Simulation summary

r2SCAN+rVV10 with HSE06 band edges predicts that trigonal Er2O2Se (01-11) with a cubic BN (110) overlayer (remark: 4f levels left out) has a valence band offset of BN with respect to Er2O2Se of -1.60 eV and a conduction band offset of BN with respect to Er2O2Se of 1.22 eV. HSE06 with spin–orbit coupling gives GaN/AlGaN (37.5% Al), strained to Al0.75Ga0.25N (0001) a conduction band offset of Al0.375Ga0.625N with respect to GaN of 0.443 eV, a calculated Eg(GaN) of 3.31 eV and a calculated Eg(Al0.375Ga0.625N) of 4.10 eV. r2SCAN+rVV10 gives cubic YAg (110) on top of cubic ZnAl2S4 (110) a shortest nearest-neighbour distance across the interface of 2.48 Å and an interfacial dipole of -0.948 eV. DFT (r2SCAN) predicts that Cd2SeTe (110) with an ErSb overlayer has an interfacial energy of -0.452 J m⁻².